We ran RPBE at r2SCAN's lattice on the complex formed by Si on the Hf site and Y on the Hf site in monoclinic hafnium dioxide (charge -1, C1 symmetry, local vibrational mode: the 2nd highest of 3, mainly a stretch of O-Si) (remark: its lab check passed, but had no case like this; the structure may be metastable in r2SCAN) and found that its harmonic wavenumber is 853 cm-1. We ran ωB97M-V//ωB97X-D3(BJ) on the ionizing collision of an electron with a free NFCl molecule producing NF + Cl⁺ + 2e (remark: not checked against measurements) and found that its thermochemical threshold energy at 0 K is 15.04 eV. When a free pair of neutral oxygen and gallium atoms (lowest electronic state found, spin-unrestricted) is calculated with scalar-relativistic r2SCAN, the expectation value of S² (1.5 Å apart) is 0.76. When the reaction MeSH → SMe* + H* (by S-H scission, opening one of the surface's Si-O bonds; MeSH = methanethiol) on methylated a-SiO2 slab modeling SiOCH, bearing 2.8 Si-CH3 groups and 1.4 OH groups per nm² (1.45 nm² cell, gas at 10 Pa) is calculated with transition-state theory on rev-vdW-DF2//r2SCAN+rVV10 (remark: this method missed its lab check on sticking probabilities; one patch of a glass that a learned potential made; the slab may have a lower form), the Arrhenius activation energy of the reaction from the adsorbed state (250 °C) is 1.40 eV, the log10 of the rate constant of the reaction from the adsorbed state in s⁻¹ (250 °C) is -2.0, the log10 of the reverse rate constant in s⁻¹ (250 °C) is 4.5 and the log10 of the forward rate per site in s⁻¹, ignoring the reverse reaction (250 °C) is -8.9. When polar orthorhombic (Pca21) Hf0.5Zr0.5O2 with Y on 6.25% of the cation sites and compensating vacancies on 1.56% of the O sites ((111) film at -1% biaxial strain, one quasi-random Hf15Zr15Y2O63 cell) is calculated with r2SCAN+rVV10, the effective coordination number of Y is 6.4, the mean bond length of Y is 2.250 Å, the effective coordination number of Hf is 6.7, the mean bond length of Hf is 2.125 Å, the effective coordination number of Zr is 6.6 and the mean bond length of Zr is 2.136 Å. When interstitial F in amorphous In-Ga-O with an In/Ga atomic ratio of 1/5 (mean over 8 sites with 1 In + 1 Ga around the defect's anion, Fermi level at the conduction band minimum, against ½F2) is calculated with DFT-HSE06 (remark: a learned potential made the glass; not checked against measurements), the formation energy (charge -1) is -3.36 eV. When Si on the Sn site in rutile stannic oxide (space group No. 136) (charge +1, spin 1/2, about C2v symmetry, nucleus: Si with 5 O at 1.74 to 1.82 Å, part of the defect, 2.13 Å from the atom with the most spin) is calculated with DFT-HSE06 (remark: the isotropic part lacks core polarization), the isotropic ²⁹Si hyperfine coupling a is 9.57 MHz and the axial ²⁹Si hyperfine coupling b (A∥ = a + 2b) is -0.38 MHz. When an O atom (bonded to 1 In, 1 Ga and 1 Zn at 1.84 to 2.17 Å) in a-InGaZnO4 (cooling rate 270 K/ps) (defect-free, quenched sample 2) is calculated with DFT-r2SCAN (remark: such values missed their lab check; a learned potential made the glass), the quadrupole coupling C_Q of ¹⁷O is 5.85 MHz and the field-gradient asymmetry η is 0.81. We ran r2SCAN ΔSCF on r2SCAN+rVV10 geometries on a C atom (bonded to H, 2 C and Ru; one of 3 alike) of intact adsorbed (2,4-dimethylpentadienyl)(ethylcyclopentadienyl)ruthenium on bare (110)-oriented tungsten surface (coverage 0.88 per nm²) (remark: not checked against measurements; partly dissociated, with a bond stretched by over 18%) and found that its core-level C 1s binding-energy shift (relative to C bonded to H, 2 C and Ru in gaseous Ru(EtCp)(dmpd), 1.43, 1.43 and 2.22 Å from its heavy neighbours, after adding the adsorbate-free surface's work function) is -0.19 eV, its initial-state part of the C 1s shift (relative to C bonded to H, 2 C and Ru in gaseous Ru(EtCp)(dmpd), 1.43, 1.43 and 2.22 Å from its heavy neighbours, after adding the adsorbate-free surface's work function) is 1.75 eV and its final-state (screening) part of the C 1s shift (relative to C bonded to H, 2 C and Ru in gaseous Ru(EtCp)(dmpd), 1.43, 1.43 and 2.22 Å from its heavy neighbours, after adding the adsorbate-free surface's work function) is -1.94 eV. When the gas-phase dissociation SnS → Sn + S is calculated with r2SCAN-D4//ωB97X-D3(BJ) (remark: not checked against measurements; an atom's spin-orbit lowering may be too small), the bond dissociation energy at 0 K is 4.92 eV. We ran LAK on r2SCAN geometries on an O atom (bonded to 3 In and 1 Ga at 1.87 to 2.32 Å) in amorphous oxide of In and Ga in the atomic ratio 3:1 (defect-free, quenched sample 4) (remark: such values missed their lab check; a learned potential made the glass) and found that its quadrupole coupling C_Q of ¹⁷O is 2.09 MHz. We ran RPBE on r2SCAN geometries on an Na atom occupying an W site in amorphous W2C (mean over sites) (remark: not checked against measurements; a learned potential made the glass; only 2 sites gave a value; sites were chosen for an easy hop of the host's atom) and found that its binding energy to a neighbouring W vacancy (positive if they attract) is -0.04 eV. We ran r2SCAN+rVV10 on r2SCAN geometries on an extra Al atom in amorphous ZnSnO3 (Fermi level at mid-gap) (remark: not checked against measurements; a learned potential made the glass) and found that its most stable charge state is 3 e. We ran DFT-PBEsol on yttrium-doped tetragonal HfO2 (space group P42/nmc) with Y on 6.25% of its cation sites and compensating vacancies on 1.56% of its O sites (clamped to the polar phase's (111) plane at +2% biaxial strain, in its own lowest orientation, one quasi-random Hf30Y2O63 cell) (remark: not checked against measurements; the tetragonal cell is distorted, and is tetragonal only on average) and found that its mean optical permittivity is 5.04. We ran rev-vdW-DF2 on the band of the wag of SbH2 bonded to Si (mixed with the motion of the slab's own bonds; one mode per cell) at the reacting site after the step SbH3(g) → SbH2* + H* (at two bonded surface atoms (bare Si and bare Si)) on Si(110) surface with all other sites capped by H (1.3 nm² cell) (remark: not checked against measurements; the product may have lower forms) and found that its infrared intensity (per cell, field normal to the surface) is 5.8 km/mol. We ran rev-vdW-DF2 on the reaction Si(CH3)3(OC(CF3)(CHC(CF3)(O)))* → hfac* + Si(CH3)3* on Ru(0001) (hfac: hexafluoroacetylacetonate) (remark: this method missed its lab check) and found that its activation barrier from the adsorbed reactant is 0.92 eV and its energy of the transition state relative to the gas-phase reactant is -1.87 eV. When the reaction [C2H5O]* + MoO2Cl2 → Cl* + [C2H5O]MoO2Cl at a full inhibitor layer of ethanol (bound by EtOH + OH* → C2H5O* + H2O; 4.5 per nm²), less one molecule per cell, on hydroxylated monoclinic ZrO2(-111), with 4.5 bridging OH per nm² (1.33 nm² cell, gas at 10 Pa) is calculated with transition-state theory on ωB97M-V//r2SCAN+rVV10 (remark: not checked against measurements; no saddle was found; the products lie above the transition state; with estimated vibrations), the log10 of the net rate per site in s⁻¹, ignoring competing reactions (250 °C) is 0.7, the log10 of the net rate per site in s⁻¹, ignoring competing reactions (400 °C) is 4.1 and the log10 of the net rate per site in s⁻¹, ignoring competing reactions (550 °C) is 4.1. We ran LAK on orthorhombic LuPd2Si (lutetium palladium silicide) (space group No. 62) (r2SCAN structure, axes c < b < a) and found that its ballistic conductance per area (across the (111) plane) is 0.255 ×10¹⁵ S/m². When the reaction Mo((CH3)3CN)(N(CH3)2)2* → Mo((CH3)3CN)(N(CH3)2)* + N(CH3)2* on Si-terminated Mo3Si(110) is calculated with r2SCAN+rVV10//rev-vdW-DF2 (remark: the same calculation in rev-vdW-DF2 missed its lab check), the activation barrier from the adsorbed reactant is 0.40 eV. We ran rev-vdW-DF2 on *CH3N → *CH2N + *H on the N/Ti-terminated TiN(100) facet and found that its C-H distance in the transition state (breaking bond) is 1.95 Å, its magnitude of the transition state's imaginary frequency (rigid slab) is 286 cm-1, its net Bader charge on the adsorbate in the transition state is -0.93 e and its zero-point correction to the forward barrier is -0.18 eV. When H2 adsorbed on a full inhibitor layer of bis(dimethylamino)dimethylsilane (bound by SiMe2(NMe2)2 + H* → SiC4H12N* + C2H7N; 1.8 per nm²) on amorphous Al2O3 with 7.2 OH per nm² (1.11 nm² cell, gas at 10 Pa) is calculated with transition-state theory on r2SCAN+rVV10 (remark: this method missed its lab check on layers' densities and losses; one patch of a glass that a learned potential made; the slab has a lower form), the log10 of the equilibrium fractional coverage by the intact molecule, ignoring reactions (250 °C) is -8.9. When W interstitial inside the layer of free-standing monolayer 2H-WS2 is calculated with DFT-HSE06 (remark: the same atoms are lower as another defect; such sites, shapes and spins missed their lab check), the net spin moment (charge +1) is 1 μB, the net spin moment (charge 0) is 0.0 μB and the net spin moment (charge -1) is 1 μB. When interstitial H in amorphous Ga-Zn-O with an Ga/Zn atomic ratio of 1/1 (162-atom sample no. 8, Fermi level at the conduction band minimum, against ½H2) is calculated with HSE06 (relaxed in HSE06) (remark: a learned potential made the glass; the activation energy is too high, to judge by measurements), the lowest formation energy plus long-range migration barrier (charge +1) is 0.72 eV. We ran RPBE//rev-vdW-DF2 on CH2CCO(a) → CH2C(a) + CO(a) on the rhodium (111) surface (remark: not checked against measurements) and found that its reaction energy (each species adsorbed separately) is -1.18 eV. We ran LDA on PBEsol geometries on randomly placed Mo vacancies in Mo3Al (space group Pm-3n) (6.2 per 100 lattice sites, or 8% of the Mo sites) and found that its density of states at the Fermi level is 0.55 states/(eV atom). We ran r2SCAN+rVV10 on polar orthorhombic (Pca21) HfO2 with Y on 6.25% of the cation sites, Si on 3.12% of the cation sites and compensating vacancies on 1.56% of the O sites (stress-free, one quasi-random Hf29Y2SiO63 cell, uniform polarization reversal through the tetragonal structure) (remark: this method missed its lab check; real films switch at far lower fields) and found that its intrinsic coercive field from the path's steepest slope (forward) is 11.4 MV/cm and its intrinsic coercive field from the path's steepest slope (backward) is 7.9 MV/cm. When tetragonal (P42/nmc) HfO2 with Al on 6.25% of the cation sites and compensating vacancies on 1.56% of the O sites (clamped to the polar phase's (001) plane at -3% biaxial strain, in its own lowest orientation, one quasi-random Hf30Al2O63 cell) is calculated with r2SCAN+rVV10 (remark: the tetragonal cell is distorted, and is tetragonal only on average), the mean Bader charge of Al is 2.58 e, the mean Bader charge of Hf is 2.72 e and the mean Bader charge of O is -1.38 e. When a free-standing 1.95 nm thick (001) film of MoSi2 (space group I4/mmm) (15 atomic layers, both faces Si-terminated and cut 1.29 Å above the next Mo layer, 300 K, current along [110]) is calculated with RPBE on rescaled r2SCAN geometries (remark: not checked against measurements), the ballistic conductance per width (Fermi level shifted by -0.2 eV) is 6.33 G₀/nm, the ballistic conductance per width (Fermi level shifted by -0.1 eV) is 4.72 G₀/nm, the ballistic conductance per width (Fermi level shifted by +0.1 eV) is 5.95 G₀/nm and the ballistic conductance per width (Fermi level shifted by +0.2 eV) is 7.94 G₀/nm. We ran r2SCAN with HSE06 band edges + a hydrogenic model with r2SCAN's band mass on Br on C's site in 3C-SiC (space group F-43m) and found that its transition level above valence band (+1/0) is 2.19 eV and its transition level below conduction band (+1/0) is 0.04 eV. We ran rev-vdW-DF2 on cleavage of Al(CH3)2BrCl* into Al(CH3)BrCl* and CH3* on γ-TiAl(110) terminated by Al (remark: this method missed its lab check; a lower path, on which other bonds change too, may exist) and found that its activation barrier from the adsorbed reactant is 1.10 eV. We ran RPBE on a twinned bicrystal of MnP-type NiSi with nitrogen in the interstices of its (011) twin boundary (1.51 solute atoms per nm²) (remark: not checked against measurements) and found that its segregation energy from the same sort of site in bulk NiSi (negative if bound) (most stable site) is -0.20 eV. When the sublimation 1/2 Y2(C5H4Me)4(OiPr)2(s) → YC15H21O(g) (molecular crystal, space group P21/c, 2 formula units per primitive cell) is calculated with r2SCAN+rVV10//rev-vdW-DF2 (remark: the same calculation in rev-vdW-DF2 missed its lab check on differences between like compounds), the static sublimation energy (no vibrations) is 208.0 kJ/mol and the sublimation enthalpy at 298 K (estimated as the static energy minus 2RT) is 203.0 kJ/mol.